Crystal, Symmetry, Case, Theory, γ_surf [J/m²]
Zr2CN, R-3m, "(11-20) surface, 6.5 Å film", MACE-MPA-0 (machine-learned potential), 2.76
TaNb2C3, Immm, "(001) surface, 19.0 Å film", DFT-PBE, 2.99